Calculations on tetragonal NiMgO2 in I4_1/amd, #141 ((001) in-plane biaxial strain of +2%) with rigid-ion Morse (force field) (remark: not the ground state) yield an E(ε) − E(0) of 7.487 meV/atom and an average in-plane normal stress (+ tensile, − compressive) of 6.072 GPa.